Computed values

Crystal & Space group & Theory & Result \\
\hline
PtGeO4 & P2/m & G0W0 from r²SCAN & least direct gap by G0W0 from r2SCAN 0.71 eV; excess of the least direct gap over the band gap by G0W0 from r2SCAN 0.00 eV \\
thallium tetracyanoborate & I41/a, No. 88 & r²SCAN, of the electrons alone, at long wavelengths & refractive index 1.633; birefringence 0.009 \\
YAl2 & P63/mmc & r2SCAN & share of sunlight that a flat surface absorbs 41 %; plasmonic quality −ε1/ε2 at 250 nm 0.81; reflectance at 250 nm 61 %; contrast of the reflectance between polarisations at 250 nm 2 points \\
LuScAl2O6 & Pmc21, No. 26 & r2SCAN & volume 9.6 Å³/atom \\